C6H6In2F2O4 in P-1, at 1 GPa
functional: HSE06+D3
computed smallest direct gap: 4.392 eV

SrCaNI in No. 166
functional: r2SCAN
energy of formation: -1.40 eV/atom

MgLa₂C₂ in No. 139
functional: OFR2
energy of formation: -0.04 eV/atom

PtCu in No. 5, -2.4% biaxial strain in the (100) plane
functional: r2SCAN
lattice constant a: 9.483 Å
lattice constant b: 5.255 Å
lattice constant c: 4.491 Å
density: 16.19 g/cm³
mean distance to the nearest neighbour: 2.572 Å
shortest distance from Cu to its first shell of neighbours: 2.557 Å
experimental value: unstrained PtCu (hongshiite, R-3m): density 15.75 g/cm³

Li₂TiI₆ in No. 162
functional: PET-OMAD-S+D3(BJ) (machine-learned potential)
lowest optical phonon at the zone centre (negative if imaginary): 41.02 cm⁻¹

Mg₂HgZnSeTe₃ in No. 6
functional: PBEsol
volume: 30.5 Å³/atom

MgLa₃O in No. 221, +1% uniaxial strain along [001]
functional: HSE06
computed band gap: 0.00 eV

Ge₂C₃ in No. 44, on the lattice of Si2C3
functional: r2SCAN+rVV10
mean distance to the nearest neighbour: 1.836 Å
mean distance from the Ge site to its first shell of neighbours: 2.272 Å